RuC4O4F6 (P-1, No. 2) by r²SCAN+rVV10 and HSE06 => ε(0) 3.0